Calculations on GaNi4Ge3 (space group No. 26) with r2SCAN yield a nearest-neighbour Ni–Ge distance of 2.37 Å and a nearest-neighbour Ni–Ga distance of 2.45 Å.
Calculations on Ni2Co5 (space group No. 12) with r2SCAN yield a shortest Ni–Ni distance of 2.43 Å and a shortest Co–Co distance of 2.45 Å.
Calculations on SnIrHf (space group No. 189) with r2SCAN yield a nearest-neighbour Ir–Sn distance of 2.69 Å and a nearest-neighbour Hf–Ir distance of 2.88 Å.
Calculations on BaRh2In9 (space group P6/mmm) with r2SCAN yield a nearest-neighbour Rh–In distance of 2.57 Å and a nearest-neighbour Ba–In distance of 3.86 Å.
With r²SCAN+rVV10, we obtain for C15H9F5N2O2 (space group No. 2) a nearest-neighbour H–N distance of 1.02 Å, a nearest-neighbour C–H distance of 1.08 Å, a nearest-neighbour C–O distance of 1.23 Å, a nearest-neighbour C–F distance of 1.32 Å and a shortest C–C distance of 1.38 Å.
Calculations on Cu8K3S6 (space group No. 12) with r2SCAN yield a nearest-neighbour Cu–S distance of 2.20 Å and a nearest-neighbour K–S distance of 3.20 Å.
With r2SCAN, we obtain for CuMgPtO4 (space group Imma) a nearest-neighbour Cu–O distance of 1.97 Å, a nearest-neighbour Mg–O distance of 1.98 Å and a nearest-neighbour Pt–O distance of 2.02 Å.
Calculations on Na2TaNbTe4 (space group P-6m2) with r²SCAN+rVV10 yield a nearest-neighbour Ta–Te distance of 2.80 Å, a nearest-neighbour Nb–Te distance of 2.81 Å and a nearest-neighbour Na–Te distance of 3.14 Å.
Calculations on Zr6AlP2 (space group P-62m) with r2SCAN yield a nearest-neighbour Zr–Al distance of 2.69 Å and a nearest-neighbour Zr–P distance of 2.73 Å.
With r²SCAN+rVV10, we obtain for CsZn2ScBr8 (space group R-3) a nearest-neighbour Zn–Br distance of 2.32 Å, a nearest-neighbour Sc–Br distance of 2.65 Å and a nearest-neighbour Cs–Br distance of 3.83 Å.
With r²SCAN+rVV10, we obtain for La2GaSiBr2 (space group P3m1) a nearest-neighbour Ga–Si distance of 2.44 Å and a nearest-neighbour La–Br distance of 3.07 Å.
With r²SCAN+rVV10, we obtain for Y2DyTl3Se6 (space group No. 12) a nearest-neighbour Dy–Se distance of 2.86 Å, a nearest-neighbour Y–Se distance of 2.87 Å and a nearest-neighbour Tl–Se distance of 3.29 Å.
With r2SCAN, we obtain for Ga2CoTa3C (space group No. 227) a nearest-neighbour Ta–C distance of 2.17 Å and a nearest-neighbour Co–Ga distance of 2.49 Å.
With r2SCAN, we obtain for In2BaGe2 (space group No. 139) a nearest-neighbour In–Ge distance of 2.81 Å and a nearest-neighbour Ba–Ge distance of 3.67 Å.
With r2SCAN, we obtain for YMgZn5 (space group Pnma) a shortest Zn–Zn distance of 2.49 Å, a nearest-neighbour Mg–Zn distance of 2.74 Å and a nearest-neighbour Y–Zn distance of 2.99 Å.
Calculations on Y2CeNa3S6 (space group No. 12) with r2SCAN yield a nearest-neighbour Y–S distance of 2.76 Å, a nearest-neighbour Ce–S distance of 2.84 Å and a nearest-neighbour Na–S distance of 2.88 Å.
With r²SCAN+U, we obtain for PuAcTl2O6 (space group No. 12) a nearest-neighbour Pu–O distance of 1.99 Å, a nearest-neighbour Ac–O distance of 2.48 Å and a nearest-neighbour Tl–O distance of 2.88 Å.
Calculations on Cs2SnSe2S (space group C2/m) with r²SCAN+rVV10 yield a nearest-neighbour Sn–Se distance of 2.47 Å, a nearest-neighbour Sn–S distance of 2.49 Å and a nearest-neighbour Cs–Se distance of 3.47 Å.
Calculations on CuMgCa3 (space group No. 11) with r2SCAN yield a shortest Cu–Cu distance of 2.45 Å, a nearest-neighbour Ca–Cu distance of 3.04 Å and a nearest-neighbour Ca–Mg distance of 3.32 Å.
With r2SCAN, we obtain for Rh6CaSb4 (space group No. 187) a nearest-neighbour Rh–Sb distance of 2.58 Å and a nearest-neighbour Ca–Sb distance of 3.19 Å.
Calculations on Ta2ScC3 (space group No. 71) with r2SCAN yield a nearest-neighbour Ta–C distance of 2.23 Å and a nearest-neighbour Sc–C distance of 2.24 Å.
With r2SCAN, we obtain for K2IrCl5·H2O (space group No. 62) a nearest-neighbour O–H distance of 0.98 Å, a nearest-neighbour Ir–O distance of 2.08 Å, a nearest-neighbour H–Cl distance of 2.13 Å, a nearest-neighbour Ir–Cl distance of 2.33 Å and a nearest-neighbour K–Cl distance of 3.21 Å.
Calculations on Ba2SrAu (space group Pnna) with r2SCAN yield a nearest-neighbour Sr–Au distance of 3.14 Å and a nearest-neighbour Ba–Au distance of 3.22 Å.
Calculations on CoFe4B2P (space group No. 140) with r2SCAN yield a shortest B–B distance of 1.84 Å, a nearest-neighbour Co–B distance of 2.15 Å, a nearest-neighbour Fe–B distance of 2.15 Å and a nearest-neighbour Fe–P distance of 2.31 Å.
With r²SCAN+rVV10, we obtain for C14H13CuN2O6P (space group No. 2) a nearest-neighbour Cu–O distance of 1.94 Å.
With r2SCAN, we obtain for NbRb2F7 (space group No. 15) a nearest-neighbour Nb–F distance of 1.94 Å and a nearest-neighbour Rb–F distance of 2.73 Å.
With r2SCAN, we obtain for GaMnNa2S4 (space group No. 82) a nearest-neighbour Ga–S distance of 2.28 Å, a nearest-neighbour Mn–S distance of 2.29 Å and a nearest-neighbour Na–S distance of 2.74 Å.
With r2SCAN, we obtain for SnZn2Hf (space group No. 123) a nearest-neighbour Hf–Zn distance of 2.93 Å and a nearest-neighbour Zn–Sn distance of 2.93 Å.
With r2SCAN, we obtain for Ni6V7 (space group No. 166) a shortest Ni–Ni distance of 2.30 Å, a shortest V–V distance of 2.30 Å and a nearest-neighbour V–Ni distance of 2.38 Å.
With r2SCAN, we obtain for Ir7Zr4Si6 (space group No. 229) a nearest-neighbour Ir–Si distance of 2.48 Å and a nearest-neighbour Zr–Ir distance of 2.85 Å.
With r²SCAN+rVV10, we obtain for Sc2CeCs2S6 (space group No. 12) a nearest-neighbour Sc–S distance of 2.61 Å, a nearest-neighbour Ce–S distance of 2.72 Å and a nearest-neighbour Cs–S distance of 3.43 Å.
With r2SCAN, we obtain for GaMn2C (space group No. 160) a nearest-neighbour Mn–C distance of 1.97 Å and a nearest-neighbour Mn–Ga distance of 2.66 Å.